First-principles data

1. W-Pd-Cu compound WPd5Cu4 (#123), (110) face, 3.9 Å film: SG4 WF 4.82 eV
2. MgMnGe (P4/nmm), (100) surface, 5.7 Å film: DFT (LDA) WF 4.08 eV
3. Zr-Fe-Pd compound Zr2FePd (#123), (110) face, 9.0 Å film: v2-sregTM WF 3.89 eV
4. Co-Pt-Pd-Ni compound CoPtPdNi (#119), (100) face, 3.8 Å film: vdW-DF-cx WF 4.99 eV
5. MgSc3Fe2 (P4/mmm), (110) surface, 4.4 Å film: DFT-HSE06 WF 2.86 eV
6. Ti-Ta-Nb compound Ti2TaNb8 (#12), (110) face, 8.6 Å film: DFT-r2SCAN WF 3.75 eV
7. YCoGe2 (yttrium cobalt germanide) (#63), (100) face, 8.2 Å film: DFT-PBEsol WF 3.85 eV
8. Rh-Pt-Al compound RhPt4Al5 (#83), (101) face, 8.5 Å film: DFT-PBEsol WF 4.55 eV
9. Sr3In4Ga2 (C2/m), (010) surface, 4.9 Å film: DFT-r2SCAN WF 3.25 eV
10. Sr-Zn compound SrZn3 (#59), (100) face, 8.6 Å film: HISS WF 3.32 eV
11. VCu2 (P6/mmm), (10-10) surface, 7.2 Å film: optB86b-vdW WF 5.17 eV
12. Sc2InN (scandium indium nitride), (10-10) slab, about 14 Å thick (on the ordered crystal's own axes): DFT-PBEsol WF 3.33 eV
13. Si2Se, S substituting for Se in a sheet, 1 in 16: DFT-PBEsol WF 4.70 eV
14. Hf2NbTe6 (C2/m), sheet, 2 layers: rVV10 WF 4.81 eV
15. Ti-W-Mn compound TiW2Mn (#216), (110) face, 6.5 Å film: rMS-RPBEl WF 4.58 eV
16. Nb4CrSi3 (niobium chromium silicide), (101) slab, about 9 Å thick, with Ta for the outermost Nb: HISS WF 4.23 eV